First-principles data

Formula & System & Functional & Remark & Log10 of the rate constant of crossing the barrier in s⁻¹ (from the adsorbed state, 25 °C) & Log10 of the rate constant of crossing the barrier in s⁻¹ (from the adsorbed state, 250 °C) & Log10 of the rate constant of crossing the barrier in s⁻¹ (from the adsorbed state, 600 °C) \\
\hline
a-SiO2 with 2.1 OSiMe3/nm² and 2.1 OH/nm² & etch step (*O)3Si(OH) + HF(g) + NH3(g) → (*O)2SiF(OH) + *OH + NH3(g) (HF breaking the Si-O back bond, with NH3 as the proton's relay), at the Si atom initially coordinated to four O atoms at 1.60, 1.61, 1.62 and 1.65 Å, breaking the 1.61 Å bond, 1.45 nm² supercell & transition-state theory on r²SCAN+rVV10 & this method missed its lab check on barriers; a lower path may exist; a proton is already shared or passed in the adsorbed state; one patch of a glass that a learned potential made; one site of one small amorphous model; the products lie above the transition state & -14.4 & -2.4 & 4.0 \\